DFT results

We ran MACE-MPA-0 (machine-learned potential) on rhombohedral NiFe₄Mn₂ (#166) and found that its mean atomic volume is 11 Å3/atom. When L12 Ir₃V is calculated with r2SCAN+D3(BJ), the mean density of states in a window of roughly ±0.4 eV centred on E_F is 0.575 states/eV per atom. We ran LDA on the monoclinic Ga₂Si₂O₇ (010) surface (#14) (9.4 Å film) and found that its ionization energy is 7.9 eV. When the thortveitite-type Co₂P₂O₇ (110) surface (5.0 Å film) is calculated with LDA+U, the magnetic moment is 0.5 μ_B/atom. We ran HSE06 on the V_In[0] defect in orthorhombic AlInCu₂O₄ (#51) (32-atom cell, from the pure elements) (remark: doubtful: it includes the strain energy of another functional's geometry) and found that its energy of formation is 6.7 eV. We ran PBEsol on the tetragonal AuScBa (100) surface (#129) (9.6 Å film) and found that its surface energy is 0.8 J/m². We ran LDA on Ta2W2C3Si (C2/m) and found that its mean density of states in a window of roughly ±0.2 eV centred on E_F is 0.391 states/eV per atom. We ran r2SCAN on the Ge_Ga defect in monoclinic Ga₂Ag₂SSe₃ (#5) (1 in 8) and found that its energy of substitution is 2.0 eV. When orthorhombic ordered Sn₀.₅Ge₀.₅Te (#43) is calculated with HISS, the calculated max. energy gap near E_F is 0.740 eV and the calculated occupied-unoccupied gap is 0.740 eV. When Fe substituting for Pb in alpha-PbO2 (Pbcn) (25% Fe) is calculated with WC (remark: doubtful: the moment doesn't fit the electron count, so bands are partly filled on this k-mesh), the net spin magnetisation per cell is 2.126 Bohr magnetons and the highest spin magnetic moment among all atomic sites is 1.747 Bohr magnetons. We ran optB88-vdW on the Sn_In defect (site 7 of 7) in trigonal GaIn₇P₆As₂ (#156) (1 in 21) (remark: doubtful: it includes the strain energy of another functional's geometry) and found that its energy of substitution is 0.7 eV. We ran PBEsol on Ta substituting for Yb in YbOs2 (P63/mmc) (1 in 12) and found that its mean density of states in a window of roughly ±0.4 eV centred on E_F is 2.797 states/eV per atom. When the hexagonal RuTa₂N₃ (10-10) surface (#189) (8.9 Å film) is calculated with r2SCAN, the surface energy is 3.2 J/m². We ran TASK on the monoclinic CdMg₂Te₃ (010) surface (#9) (6.8 Å film) and found that its ionization energy is 5.9 eV. When a (11-20)-cut slab of Ga₂Ir₂ScMg (about 9 Å thick, with In for the outermost Ga) is calculated with vdW-DF-cx (remark: doubtful), the mean density of states in a window of roughly ±0.2 eV centred on E_F is 0.383 states/eV per atom. We ran SevenNet-0 (machine-learned potential) on the (100) surface of Hf2CrSi2 (P4/mbm) (6.4 Å film) and found that its surface energy is 2.5 J/m².